r2SCAN meta-GGA run on DyNiSi2 [#63], (001) slab, spin-restricted finished: work function = 4.2 eV
DFT (PBEsol) run on SrTi2Bi2O [#123] finished: net magnetic moment = 0.0 μB per atom
r2SCAN meta-GGA run on RuN2 [Pnnm] finished: formation energy = 0.3 eV per atom
r2SCAN meta-GGA run on Fe2VGa [Fm-3m] finished: largest atomic moment = 2.19 μB, magnetisation = 0.00 T, size of the spin polarisation at Fermi level = 0.00 %
r2SCAN meta-GGA run on La2RhSi [Amm2] finished: volume = 25 Å³ per atom
r2SCAN meta-GGA run on CeN [Fm-3m] (remark: the magnetic order is undecided) finished: net magnetic moment = 0.3 μB per atom
r2SCAN meta-GGA run on Mg2Ru3O8 [#12] (remark: the magnetic order is undecided) finished: largest atomic moment = 1.14 μB, magnetisation = 0.33 T, size of the spin polarisation at Fermi level = 99 %, lead of parallel spins over the best other order = 2 meV per magnetic atom
r2SCAN meta-GGA run on Ti5Si4 [P41212], (201) surface finished: work function = 4.2 eV